Calculated properties

Task: estimate the RPBE//rev-vdW-DF2 result for the reaction TaI5* → TaI4* + I* on Si-terminated TaSi2(10-12) precovered with 6.5 CH3 per nm² (1.53 nm² cell) (remark: the surface itself rearranges; any barrier to entering the layer is left out).
Answer: saddle-point energy with respect to the gaseous reactant 0.59 eV

Q: What does r2SCAN + T-matrix and Boltzmann transport give for Mg_{i} in c-boron nitride (neutral, 1e20 defects/cm³) (remark: this method missed its lab check)?
A: The avg. phonon-defect scattering rate (ΔIFC only, f = 3 THz) is 1.5 ns⁻¹, the avg. phonon-defect scattering rate (ΔIFC only, f = 4 THz) is 5.4 ns⁻¹, the avg. phonon-defect scattering rate (ΔIFC only, f = 6 THz) is 42 ns⁻¹, the avg. phonon-defect scattering rate (ΔIFC only, f = 8 THz) is 210 ns⁻¹, the avg. phonon-defect scattering rate (ΔIFC only, f = 12 THz) is 270 ns⁻¹ and the avg. phonon-defect scattering rate (ΔIFC only, f = 16 THz) is 250 ns⁻¹.

Q: What does ωB97M-V//ωB97X-D3(BJ) give for gas-phase ligand exchange between WHF5 and SiH4 to form WH2F4 and SiH3F (remark: not checked against measurements)?
A: The H(TS) − H(separated reactants) at 298 K on the singlet (S = 0) surface is 23.8 kJ/mol.

Q: What does LAK ΔSCF on r2SCAN geometries give for the nearest metal to an H on metal at interstitial H (charge -1) in In-Ga-Zn oxide (amorphous, 5:1:6 metal atomic ratio) (remark: not checked against measurements; a learned potential made the glass; without the cell's charged background, about 0.2 eV higher per unit of positive charge; some sites include a lasting rearrangement of the glass; most sites probably have a lower form)?
A: The In 3d core-level shift (CLS) averaged over 9 In sites and referenced to the mean In binding energy in the defect-free film is -0.14 eV, the minimum In 3d core-level binding-energy shift over 9 In sites (relative to the In mean in the defect-free film) is -0.54 eV, the XPS binding-energy shift of In 3d from the indium average in the defect-free film (highest value among 9 sites where the probed atom is In) is 0.17 eV, the Zn 2p core-level shift (CLS) averaged over 18 Zn sites and referenced to the mean Zn binding energy in the defect-free film is 0.09 eV, the minimum Zn 2p core-level binding-energy shift over 18 Zn sites (relative to the Zn mean in the defect-free film) is -0.32 eV and the XPS binding-energy shift of Zn 2p from the zinc average in the defect-free film (highest value among 18 sites where the probed atom is Zn) is 0.75 eV.

Task: estimate the TASK on r2SCAN geometries result for ZnTe:Ga (F-43m, N_Ga = 2.8×10²⁰ cm⁻³, 1.56% of Zn sites) (periodic array of neutral dopants, at the undoped r2SCAN+rVV10 lattice, no spin-orbit coupling) (remark: not checked against measurements).
Answer: magnetic moment per dopant atom 1 μ_B, local magnetization on Ga 0.32 μ_B and magnetic moment on the neighbours of Ga 0.38 μ_B

Q: What does PBE0-D3(BJ)/SMD//B3LYP-D4 give for the aqueous cleavage of the Si-Br bond of Si(SiH3)3-Br (a cluster model of silicon after a halogen's etch) by OH⁻ (3 further explicit waters, etchant at 1 mol/L, direct path with no adduct) (remark: this method missed its lab check; rough, as its top isn't a saddle)?
A: The overall free-energy barrier ΔG‡ (25 °C, largest climb from the reactants or any earlier minimum) is 34.9 kJ/mol and the log₁₀(k_TST/s⁻¹) per bond (25 °C, [etchant] = 1 M) is 6.7.

Task: estimate the r2SCAN+rVV10 result for Ar_{i} in tetragonal ordered Ga0.5Al0.5Sb (P-4m2) (an ordered alloy).
Answer: net atomic charge of Ar from Bader analysis, defect charge state 0 -0.20 e

Task: estimate the HSE06 result for Ti_{Hf}-S_{O} in monoclinic hafnia (in its lowest form at each charge) (remark: the supercell may bias an open shell's anisotropy; its two charges lie on unlike sites or axes; not checked against measurements).
Answer: (0/-1) charge transition level above the VBM at -1.5% hydrostatic volume change 3.759 eV, (0/-1) charge transition level above the VBM at +1.5% hydrostatic volume change 3.923 eV, Fermi level above EV at which the stable charge state changes between 0 and -1, with -2% biaxial strain in the (001) plane 4.232 eV, Fermi level above EV at which the stable charge state changes between 0 and -1, with +2% biaxial strain in the (001) plane 3.635 eV, defect level E(0/-1) − Ev, uniaxially stressed along [100] to -1% strain 3.866 eV and defect level E(0/-1) − Ev, uniaxially stressed along [100] to +1% strain 3.813 eV

Task: estimate the LAK on r2SCAN geometries result for an O atom (bonded to 1 In and 2 Ga; 3.66 Å from the defect) at interstitial H (charge +1; as a hydroxyl; nearest metals Ga at 2.3 Å, In at 2.6 Å, In at 2.6 Å, Ga at 2.7 Å and Ga at 2.7 Å) in amorphous In-Ga mixed oxide with a molar In-to-Ga ratio of 1:2 (remark: such values missed their lab check; a learned potential made the glass).
Answer: C_Q (e²qQ/h) of ¹⁷O 4.55 MHz

Q: What does r2SCAN give for decohesion at a (111) layer of silver atoms substituting for rhodium in cubic rhodium metal (Rh) (Fm-3m) (4.0 Ag per nm² or 1 per 4 primitive cells of the plane, neutral cell, cut between atomic planes 2.19 Å apart) (remark: r2SCAN probably overstates the clean faces' magnetism)?
A: The cohesive stress at a rigid separation of 0.25 Å is 25.7 GPa, the cohesive stress at a rigid separation of 0.45 Å is 30.1 GPa, the cohesive stress at a rigid separation of 0.65 Å is 28.3 GPa, the cohesive stress at a rigid separation of 0.9 Å is 23.4 GPa, the cohesive stress at a rigid separation of 1.4 Å is 13.3 GPa and the cohesive stress at a rigid separation of 2.2 Å is 4.47 GPa.

Q: What does PBEsol on r2SCAN+rVV10 geometries give for a zero-bias MIM junction of FE HfO2(001) (Pca2_1) with W(110) on both sides (8 cation planes thick, bcc W strained to fit the film, abrupt single-domain model, polarization counted from cubic fluorite, with 1/2 O removed for each outermost cation at its top interface, polarized toward the top interface) (remark: not checked against measurements)?
A: The change in electron barrier height at the top interface relative to the stoichiometric interface is -0.79 eV.

Q: What does G0W0@ωB97X-D3(BJ)//ωB97X-D3(BJ) give for gaseous SnH(NMe2)2 (name: bis(dimethylamido)hydridotin) (remark: not checked against measurements)?
A: The EB of occupied level 7 (numbered from the HOMO, degenerate levels grouped) is 11.2 eV, the EB of occupied level 8 (numbered from the HOMO, degenerate levels grouped) is 11.4 eV, the EB of occupied level 9 (numbered from the HOMO, degenerate levels grouped) is 13.0 eV, the EB of occupied level 10 (numbered from the HOMO, degenerate levels grouped) is 13.7 eV, the EB of occupied level 11 (numbered from the HOMO, degenerate levels grouped) is 13.8 eV and the EB of occupied level 12 (numbered from the HOMO, degenerate levels grouped) is 14.1 eV.

Task: estimate the transition-state theory on HSE06-D3(BJ)//r2SCAN+rVV10 with a CCSD(T) cluster correction result for the etch step (*Ge)2(*GeH)Ge• + HCl(g) → (*Ge)2(*GeH)GeCl + H(g) (the dangling bond taking Cl from HCl) on hydrogen-passivated Ge(100)-2×1 surface with one hydrogen atom on each dimer atom (1.28 nm² cell) (remark: this method missed its lab check on barriers; semilocal DFT tends to lower or remove radicals' barriers).
Answer: log10 of the reaction rate per free site in s⁻¹ from the gas phase at 1 Torr and 25 °C -12.3, log10 of the reaction rate per free site in s⁻¹ from the gas phase at 1 Torr and 250 °C -5.2, log10 of the reaction rate per free site in s⁻¹ from the gas phase at 1 Torr and 600 °C -1.1, log₁₀ of the surface reaction rate constant k (s⁻¹) from the adsorbed state at 25 °C -6.4 and log₁₀ of the surface reaction rate constant k (s⁻¹) from the adsorbed state at 250 °C 2.0

Q: What does HSE06 on r2SCAN geometries give for an O atom (bonded to 2 In and 1 Ga; 3.57 Å from the defect) at an O vacancy (charge +2; the missing O was bonded to 2 In and 1 Ga; nearest metals Ga at 2.1 Å, In at 2.4 Å, In at 2.4 Å, In at 3.5 Å and Ga at 3.7 Å) in In-Ga-Zn oxide (amorphous, 3:2:1 metal atomic ratio) (remark: such values missed their lab check; a learned potential made the glass)?
A: The C_Q (e²qQ/h) of ¹⁷O is 3.10 MHz.

Task: estimate the RPBE//rev-vdW-DF2 result for Al(CH3)2Cl adsorbed on Al-terminated θ-CuAl2(001) precovered with 2.2 Me-amd per nm² (1.83 nm² cell, Me-amd: N,N'-dimethylacetamidinate) (remark: the same calculation in rev-vdW-DF2 missed its lab check on clean surfaces; the layer rearranges into a lower form than its reference).
Answer: binding energy to the surface (negative if bound) 0.04 eV

Q: What does RPBE-D3//r2SCAN+rVV10 give for Cl2 adsorbed on bare In0.5Ga0.5As(110) (coverage 0.69 per nm², reacted: split into Cl (on In) and Cl (on As), 1 Cl-Cl bond opened) (remark: the same calculation in r2SCAN+rVV10 missed its lab check; the alloy is an ordered stand-in; other products may be lower)?
A: The energy change on reactive adsorption of the gas-phase molecule (negative if exothermic) is -3.13 eV.